First-principles data

N dangling bond (backed by two Ga and one Al) near the interface of Si3N4 on the polar faces of Al0.25Ga0.75N, 0.8 Å into the Al0.25Ga0.75N from interface 2, the N face, (000-1), of Al0.25Ga0.75N against Si3N4, total charge 0, reaction: N-H + H′2 → N-H′ + HH′
functional: RPBE
remark: one path at one site in one model; not checked against measurements
initial-state energy EIS referenced to the isolated neutral passivated dangling bond and H2(g): 0.51 eV
energy of the final state with respect to the neutral passivated site alone and a free H2 molecule: 0.51 eV

an O dangling bond (backed by one Al) near the interface of amorphous Al2O3 on monolayer WSe2, 1.1 Å into the amorphous Al2O3 from interface 2, total charge 0, reaction: O-H + H′2 → O-H′ + HH′
functional: RPBE
remark: one path at one site in one model; not checked against measurements
initial-state energy EIS referenced to the isolated neutral passivated dangling bond and H2(g): 0.47 eV
ETS − [E(neutral passivated site) + E(H2, gas)]: 2.29 eV
energy of the final state with respect to the neutral passivated site alone and a free H2 molecule: 0.47 eV

•Ge≡Ge3 defect near the GeO2/Ge(001) interface, 1.5 Å into the Ge from interface 2, total charge 0, reaction: Ge-H + H′2 → Ge-H′ + HH′
functional: r²SCAN+rVV10
remark: one path at one site in one model; not checked against measurements
initial-state energy EIS referenced to the isolated neutral passivated dangling bond and H2(g): 0.12 eV
ETS − [E(neutral passivated site) + E(H2, gas)]: 1.96 eV
energy of the final state with respect to the neutral passivated site alone and a free H2 molecule: 0.13 eV

a C dangling bond (backed by three Si) near the interface of Al2O3 on 4H-SiC(0001), 0.9 Å into the 4H-SiC from interface 2, the C face, (000-1), of 4H-SiC against Al2O3, total charge 0, reaction: C-H + H′2 → C-H′ + HH′
functional: RPBE
remark: one path at one site in one model; the same calculation in HSE06 missed its lab check
initial-state energy EIS referenced to the isolated neutral passivated dangling bond and H2(g): 1.17 eV
ETS − [E(neutral passivated site) + E(H2, gas)]: 2.48 eV
energy of the final state with respect to the neutral passivated site alone and a free H2 molecule: 1.17 eV